Computed values

| formula | space group | system | functional | V/N [A^3/atom] |
|---|---|---|---|---|
| V2Mn4GeSi | P4/mmm | P4/mmm order with 100% unlike pairs | DFT (PBEsol) | 11.2 |